Task: estimate the r2SCAN+U+rVV10 result for Ni3Ti5Cl24 (C2/m, monoclinic) (remark: the magnetic order is undecided).
Answer: magnetic moment per atom 0.06 Bohr magnetons per atom

Q: What does r2SCAN+U give for Co3AuO6 (C2/m, monoclinic)?
A: The largest atom-resolved magnetic moment is 1.10 μB, the saturation magnetic polarisation Js is 0.00 T and the energetic preference for ferromagnetism over the lowest-lying alternative ordering is -16 meV per magnetic atom.

Q: What does r2SCAN+DMFT on the frontier bands at 600 K give for CaMoO3 (Pnma) (bands: r2scan, kelvin: 600)?
A: The instantaneous m_loc along one axis (DMFT, frontier bands) is 1.6 μB.

Task: estimate the r²SCAN result for Ag5PO4 (Pmn2_1, orthorhombic).
Answer: volume per atom 13.8 A^3/atom

Task: estimate the r2SCAN+U result for NiFe2SiO6 (P-1, triclinic).
Answer: mass density 4.67 g/cc and decomposition energy (negative if stable) 48 meV/atom

Task: estimate the r2SCAN+rVV10 result for AgBi3 (P3m1, trigonal).
Answer: volume per atom 30.9 A^3/atom

Q: What does r2SCAN+rVV10 give for ZnS2 (P6_3/mmc, hexagonal)?
A: The magnetic moment per atom is 0.00 Bohr magnetons per atom.

Q: What does r2SCAN+rVV10 give for FeTa3N6 (R-3, rhombohedral)?
A: The volume per atom is 11.1 A^3/atom.

Task: estimate the r2SCAN+rVV10 result for Na4MgWO6 (C2/m, monoclinic).
Answer: volume per atom 11.0 A^3/atom

Task: estimate the r2SCAN+U result for CrNbO4 (I4_1md, tetragonal).
Answer: magnetic moment per atom 0.00 Bohr magnetons per atom

Q: What does r²SCAN give for SrCaAgF5 (P4/nmm, tetragonal)?
A: The formation energy from the elements is -3.45 eV atom⁻¹.

Q: What does r2SCAN+U give for CoCrZrO5 (P-1, triclinic)?
A: The largest atom-resolved magnetic moment is 2.49 μB, the saturation magnetic polarisation Js is 0.14 T and the energetic preference for ferromagnetism over the lowest-lying alternative ordering is -12 meV per magnetic atom.

When Bi2Se3 (tetradymite, R-3m) is measured, the band gap is 0.27 eV (298 K).
Q: What does G0W0 with spin-orbit coupling give for orthorhombic Bi2Se3 (Pnma)?
A: The theoretical energy band gap is 1.00 eV.

Q: What does r²SCAN give for a (031)-oriented surface of Hf3Zn11 (Immm, orthorhombic)?
A: The E_surf is 1.55 J/m².

Q: What does r2SCAN+U give for TaWO5 (Pba2, orthorhombic)?
A: The modulus of elasticity in shear is 87 GPa and the elastic modulus is 227 GPa.

Q: What does r2SCAN+U give for NiCr2ZrO6 (P2/c, monoclinic)?
A: The magnetic moment per atom is 0.00 Bohr magnetons per atom.

Task: estimate the r²SCAN result for Cu2VO5 (P-1).
Answer: mass density 4.87 g/cc, decomposition energy (negative if stable) 26 meV/atom and crystal binding energy relative to isolated atoms 4.80 eV atom⁻¹

Task: estimate the r²SCAN result for Hf2CdB3 (R-3m).
Answer: mass density 10.89 g/cc, crystal binding energy relative to isolated atoms 6.22 eV atom⁻¹ and density of states at the Fermi level 0.15 per eV per atom

Task: estimate the r²SCAN result for Ti5Co5Sn2C3 (I4/mmm, tetragonal).
Answer: modulus of elasticity in shear 117 GPa and elastic modulus 293 GPa

Q: What does r2SCAN+rVV10 give for YAgTa2Te6 (P-1)?
A: The formation energy from the elements is -0.64 eV atom⁻¹.

Task: estimate the r²SCAN result for Cu2Be (Fm-3m, cubic).
Answer: magnetic moment per atom 0.00 Bohr magnetons per atom

Task: estimate the r²SCAN result for Zn2Sc2O5 (Pca21).
Answer: magnetic moment per atom 0.00 Bohr magnetons per atom

Task: estimate the r²SCAN result for Na2MgMn2P2F2 (P-3m1, trigonal).
Answer: mass density 3.03 g/cc, decomposition energy (negative if stable) 236 meV/atom and crystal binding energy relative to isolated atoms 3.62 eV atom⁻¹

Measurements on NiB12 (phase not stated) find a density of 3.107 g/cm³ (X-ray).
Q: What does r²SCAN give for NiB12 (R-3m, rhombohedral)?
A: The mass density is 3.37 g/cc and the crystal binding energy relative to isolated atoms is 5.97 eV atom⁻¹.